DFT results

bare Mo(110) versus amorphous Si3N4 with 4.3 NH2 and 4.3 NH per nm², initial uptake of MoCl5 after the inhibitor N,N-dimethylaniline (100 Pa; a layer with a one-molecule gap in each cell wherever it stays), precursor at 10 Pa by transition-state theory on optB88-vdW//r²SCAN+rVV10 (no better than guessing on published processes) (remark: r2SCAN+rVV10 missed its lab check on sticking probabilities; first steps on ideal surfaces, not a film's selectivity; one patch of a glass that a learned potential made; the slab has a lower form; this approach missed its lab check on selectivity; uptake on Mo(110) may be too high; uptake on Si3N4 may be too high) => log10(R_Mo(110)/R_Si3N4) for uptake at 250 °C 0.0, log10(R_Mo(110)/R_Si3N4) for uptake at 400 °C 0.0, log10(R_Mo(110)/R_Si3N4) for uptake at 550 °C 0.4